α-cristobalite SiO2(101) surface with 4.9 single silanol groups per nm², band of the symmetric C-H stretch of CH3 bonded to C (one mode per cell) at the reacting site after the step Hf-O-H* + ZnEt2 → Hf-O-ZnEt* + C2H6 (earlier: HfCl4 binds at O-H and loses Cl as HCl, then H2O replaces the grafted group's Cl with OH, releasing HCl (three times)), 1.6 nm² cell | r2SCAN+rVV10 (remark: such values missed their lab check in r2SCAN+rVV10; the product may have lower forms) | harmonic wavenumber 2981 cm-1 | anharmonic wavenumber (Morse estimate) 2847 cm-1 | harmonic wavenumber with D in place of H 2147 cm-1